Calculated properties

trigonal GeSi3C3Sn(11-20) surface (P3m1, trigonal), 6.7 Å film by DFT-PBEsol => mean density of states in a window of roughly ±0.2 eV centred on E_F 0.269 states/eV per atom
ordered MoSi0.5Ge0.5, (100) thin film, about 10 Å thick, with W for the outermost Mo by DFT-PBEsol => mean density of states in a window of roughly ±0.2 eV centred on E_F 0.735 states/eV per atom
monoclinic AuSn2Sb2(001) surface (C2/c, monoclinic), 13.0 Å film by DFT-PBEsol => mean density of states in a window of roughly ±0.2 eV centred on E_F 0.404 states/eV per atom
PtFe, (110) thin film, about 8 Å thick, with Ru for the outermost Fe by DFT-r2SCAN => mean density of states in a window of roughly ±0.2 eV centred on E_F 0.725 states/eV per atom, electron spin polarization in an energy window around E_F -15.88 %, maximum spin magnetic moment on a single atom 3.209 Bohr magnetons
Cu4Al3 (R-3m), (11-20) surface, 6.7 Å film by DFT-PBE => mean density of states in a window of roughly ±0.2 eV centred on E_F 0.331 states/eV per atom
cubic Al(110) surface (Fm-3m, cubic), 8.5 Å film by DFT-PBE (remark: doubtful) => mean density of states in a window of roughly ±0.2 eV centred on E_F 0.577 states/eV per atom
LaAu (Cmcm), (010) surface, 5.7 Å film by DFT-r2SCAN => mean density of states in a window of roughly ±0.2 eV centred on E_F 1.085 states/eV per atom
delta-AuSn(10-10) surface (P6_3/mmc, hexagonal), 11.3 Å film by DFT-PBE => mean density of states in a window of roughly ±0.2 eV centred on E_F 0.492 states/eV per atom
bcc W(111) surface, 6.4 Å film by DFT (LDA) => mean density of states in a window of roughly ±0.2 eV centred on E_F 0.948 states/eV per atom
Mg3NiC4 (Immm), (010) surface, 6.5 Å film by DFT-PBEsol => mean density of states in a window of roughly ±0.2 eV centred on E_F 0.444 states/eV per atom
vacancy-ordered double perovskite Rb2WCl6 (Fm-3m), (111) surface, 5.7 Å film by DFT-PBE => mean density of states in a window of roughly ±0.2 eV centred on E_F 1.314 states/eV per atom
hexagonal ZrMoN2(11-20) surface (P-6m2, hexagonal), 9.0 Å film by rev-vdW-DF2 => mean density of states in a window of roughly ±0.2 eV centred on E_F 0.674 states/eV per atom
hexagonal Sc2CuGeN4(11-20) surface (P-6m2, hexagonal), 5.1 Å film by vdW-DF => mean density of states in a window of roughly ±0.2 eV centred on E_F 0.304 states/eV per atom
hexagonal LiZn3 (P6_3/mmc, hexagonal) by DFT-r2SCAN => mean density of states in a window of roughly ±0.2 eV centred on E_F 0.245 states/eV per atom
rhombohedral Ti2CN(11-20) surface (R-3m, rhombohedral), 9.1 Å film by DFT-PBEsol => mean density of states in a window of roughly ±0.2 eV centred on E_F 0.468 states/eV per atom
TiCuAl2 (Pmn21) by DFT-PBE => mean density of states in a window of roughly ±0.2 eV centred on E_F 0.533 states/eV per atom
cubic AgPb(110) surface (Pm-3m, cubic), 15.5 Å film by DFT-r2SCAN => mean density of states in a window of roughly ±0.2 eV centred on E_F 0.450 states/eV per atom
orthorhombic TaW2Si6 (Fmmm, orthorhombic) by optB86b-vdW => mean density of states in a window of roughly ±0.2 eV centred on E_F 0.265 states/eV per atom
CaN2 (I4/mmm), (100) surface, 8.9 Å film by r²SCAN+D4 => mean density of states in a window of roughly ±0.2 eV centred on E_F 0.547 states/eV per atom
tetragonal Ti2NbN3(001) surface (I4/mmm, tetragonal), 6.4 Å film by r²SCAN+rVV10 => mean density of states in a window of roughly ±0.2 eV centred on E_F 0.342 states/eV per atom
L12 Co3Pt(111) surface, 8.3 Å film by DFT-r2SCAN => mean density of states in a window of roughly ±0.2 eV centred on E_F 0.946 states/eV per atom, electron spin polarization in an energy window around E_F -74.23 %, maximum spin magnetic moment on a single atom 2.000 Bohr magnetons
hexagonal NbMoN2(11-20) surface (P-6m2, hexagonal), 7.2 Å film by DFT-r2SCAN => mean density of states in a window of roughly ±0.2 eV centred on E_F 0.495 states/eV per atom
ScInN2, (11-20) film, about 8 Å thick ({110} on the underlying cubic axes), with As for the outermost N by DFT-PBEsol => mean density of states in a window of roughly ±0.2 eV centred on E_F 0.368 states/eV per atom
trigonal HfZrCN(11-20) surface (P3m1, trigonal), 9.6 Å film by DFT-r2SCAN => mean density of states in a window of roughly ±0.2 eV centred on E_F 0.397 states/eV per atom
1T-TaS2, ultrathin sheet, 3 layers by revPBE => mean density of states in a window of roughly ±0.2 eV centred on E_F 0.484 states/eV per atom
trigonal PdTe2(10-10) surface (P-3m1, trigonal), 7.0 Å film by DFT (LDA) => mean density of states in a window of roughly ±0.2 eV centred on E_F 0.256 states/eV per atom
pyrite-type PdSe2(111) surface, 3.6 Å film by DFT-r2SCAN => mean density of states in a window of roughly ±0.2 eV centred on E_F 0.981 states/eV per atom
tetragonal CeNi2SiGe(100) surface (I4mm, tetragonal), 6.1 Å film by DFT-PBE (remark: doubtful) => mean density of states in a window of roughly ±0.2 eV centred on E_F 1.962 states/eV per atom
fluorite-type CoSi2(110) surface (Fm-3m, cubic), 5.6 Å film by DFT-PBEsol => mean density of states in a window of roughly ±0.2 eV centred on E_F 0.481 states/eV per atom
trigonal CrMoCN (P3m1, trigonal) by DFT-PBE (remark: doubtful) => mean density of states in a window of roughly ±0.2 eV centred on E_F 0.506 states/eV per atom, Fermi velocity averaged over the Fermi surface 4.002 10⁵ m/s, polycrystalline shear modulus in the Voigt-Reuss-Hill approximation 226.6 GPa, VRH-averaged elastic modulus E 555.8 GPa, elastic stiffness constant C11 569.9 GPa, elastic stiffness constant C12 195.0 GPa
tetragonal CaZrAl2Pb2 (I4mm, tetragonal) by DFT (LDA) (remark: doubtful) => mean density of states in a window of roughly ±0.2 eV centred on E_F 0.432 states/eV per atom
tetragonal Fe2CoNi (P4/mmm, tetragonal) by DFT-PBEsol => mean density of states in a window of roughly ±0.2 eV centred on E_F 1.163 states/eV per atom, Fermi velocity averaged over the Fermi surface 2.370 10⁵ m/s, electron spin polarization in an energy window around E_F -75.26 %, maximum spin magnetic moment on a single atom 2.721 Bohr magnetons